At the r2SCAN level, Cl bound to the N vacancy in VN (No. 187) (6 V and 8 N around the chlorine atom) shows an energy quantum of the softest of the three localised chlorine vibrations with the host held fixed of 58 meV, a Cl vibrational energy ħω (middle of three modes, frozen host lattice) of 58 meV and a highest vibrational mode energy ħω of Cl (host atoms fixed) of 58 meV. According to r2SCAN, Cl bound to the Si vacancy in RhSi (No. 62) (6 Rh and 2 Si around the chlorine atom) has an energy quantum of the softest of the three localised chlorine vibrations with the host held fixed of 25 meV, a Cl vibrational energy ħω (middle of three modes, frozen host lattice) of 28 meV and a highest vibrational mode energy ħω of Cl (host atoms fixed) of 31 meV.